Formula; Case; Functional; Remark; Reaction barrier measured from the adsorbed reactant [eV]
Ru–O bond scission in RuO(Me-amd)* to form Ru(Me-amd)* and O* on Ru(10-15); Me-amd: N,N'-dimethylacetamidinate; rev-vdW-DF2; this method missed its lab check; 0.59
surface reaction AlH(ads) → Al(ads) + H(ads) on Mo(110); -; r2SCAN+rVV10//rev-vdW-DF2; the same calculation in rev-vdW-DF2 missed its lab check; 0.17